DFT results

According to r2SCAN on r2SCAN+rVV10 geometries, a surface Ge atom (bonded to H and 2 Ge, and to F of the adsorbate; level with the adsorbate-free surface's top heavy atom) beside reacted NF3 (split into F2N (on Ge) and F (on Ge)) on H-terminated Ge(100)-(2×1) (one H per dimer atom) (coverage 0.78 per nm²) (remark: other products may be lower) has a ground-state q_Bader(Ge) of 0.93 e and a final-state Bader charge of Ge, including the core-hole charge of 0.80 e.
At the r2SCAN level, Ge diffusing by the vacancy mechanism in MoC (space group P-6m2) (on Mo's site, paired with a vacancy of Mo) shows a Bader atomic charge of germanium in the transition-state configuration of 0.99 e, a magnetic moment of Ge at the transition state of 0 μB, a transition-state relaxation volume of 2.6 Å³, a d_min(Ge-C) at the TS of 2.16 Å and a d_min(Ge-Mo) at the TS of 2.64 Å.
At the r2SCAN on r2SCAN+rVV10 geometries level, a Ge atom (in C10H28GeO2SbSi2; bonded to 2 O and Sb, and to O of the surface) of the adsorbed product of the step O-Ge(OEt)3* + Sb(SiMe3)3 → O-Ge(OEt)2(Sb(SiMe3)2)* + SiMe3(OEt) (earlier: Ge(OEt)4 binds at O-H and loses OEt as EtOH) on α-cristobalite SiO2(101) with 4.9 single silanols per nm² (coverage 0.61 per nm²) (remark: the product may have lower forms; less sure, as electrons probably drifted into a level that the hole pulls down) shows a final-state Bader charge of Ge, including the core-hole charge of 1.85 e and a number of electrons gained by the adsorbate on core-hole formation from Bader analysis, which overestimates the charge transfer of 0.17.
At the r2SCAN level, Ge on O's site in IrO2 (space group P42/mnm) shows a net Bader charge of germanium of 1.32 e, an atomic magnetic moment of germanium of 0 μB, an Ω_rel of 10.1 Å³, a closest Ge-O contact of 1.88 Å and a closest Ge-Ir contact of 2.27 Å.
According to r2SCAN on r2SCAN+rVV10 geometries, a surface Ge atom (bonded to H and 2 Ge, and to S of the adsorbate; 0.1 Å above the adsorbate-free surface's top heavy atom) beside adsorbed atomic S on Si0.5Ge0.5(100)-(2×1) with the dangling bond of every dimer atom saturated by one H (coverage 0.82 per nm²) (remark: one random arrangement of the alloy; a bond of the surface opens) has a ground-state q_Bader(Ge) of 0.64 e and a final-state Bader charge of Ge, including the core-hole charge of 0.42 e.